Crystal & Case & Functional & Remark & Result \\
\hline
interstitial Cl in amorphous InGaZnO4 & at a site where it rests at charge -1 as a chloride ion, with Cl bonded to Ga at 2.59 Å, Zn at 2.60 Å, In at 2.65 Å, In at 2.86 Å, Fermi level at the conduction band minimum, against ½Cl2 & HISS & a learned potential made the glass; not checked against measurements; one site in one model & formation energy (charge -1) 0.01 eV \\
Ru(acac)(CO) adsorbed on Ru(10-15) & acac: acetylacetonate & optB88-vdW//rev-vdW-DF2 & the same calculation in rev-vdW-DF2 missed its lab check & formation energy (against Ru(s), CH4(g), H2O(g) and H2(g)) 3.92 eV \\